First-principles data

orthorhombic AuNCO (space group Cmcm); evGW0@r2SCAN; computed band gap Eg: 2.53 eV
rhombohedral KCl3 (space group R-3m); hybrid DFT (HSE06); computed lowest direct bandgap: 4.339 eV
hexagonal Pd6GeSi2 (space group P-6); HISS+SOC; DOS near EF (about ±0.2 eV): 0.159 states/eV per atom
FeSb2 (space group I4/mcm); DFT (r2SCAN); lowest optical-branch frequency at the BZ center (negative for an imaginary mode): 70.00 cm-1
monoclinic Au2CdSiSeS2Te (space group Cm); hybrid DFT (HSE06); density: 6.557 g/cm³; mean nearest-neighbour (NN) spacing: 2.322 Å; unit-cell parameter a: 8.785 Å; cell parameter along the b axis: 8.091 Å; unit-cell parameter c: 7.146 Å; conventional unit-cell parameter β: 126.6 degrees
tetragonal VAl2W3 (space group P4/mmm); vdW-DF3-opt2; volume: 15.0 Å3/atom
orthorhombic Ca2Ga2O5 (space group Ima2); TM (remark: doubtful: the cell isn't fully relaxed); volume: 12.2 Å3/atom
tetragonal LaIr2B2N (space group I4/mmm), +0.8% uniaxial strain parallel to [001]; DFT-PBEsol; lowest optical-branch frequency at the BZ center (negative for an imaginary mode): 104.8 cm-1